{"compound": "CsLiPbCl4", "space_group": "P21/m", "method": "r²SCAN + spin-orbit coupling", "valence spin splitting [meV]": 0.00, "valence spin splitting coefficient α [eV Å]": 0.00, "conduction spin splitting [meV]": 0.00, "conduction spin splitting coefficient α [eV Å]": 0.00}
{"compound": "orthorhombic Zn2NiHf", "space_group": "#63", "method": "DFT-r2SCAN", "field gradient Vzz (Hf) [×10²¹ V/m²]": 19.8, "field gradient's asymmetry (Hf)": 0.67, "quadrupole coupling size (Hf) [MHz]": 1616, "highest NQR line (Hf) [MHz]": 330, "field gradient Vzz (Ni) [×10²¹ V/m²]": 4.16, "field gradient's asymmetry (Ni)": 0.95}
{"compound": "tetragonal In12La3Ca", "space_group": "#123", "method": "DFT-r2SCAN", "electrons per atom (filled shells, In 5p)": 1.9, "band centre from the Fermi level (filled shells, In 5p) [eV]": -2.54}
{"compound": "orthorhombic AgCo2Y2", "space_group": "#65", "method": "DFT-r2SCAN", "states at the Fermi level [per eV per atom]": 0.38}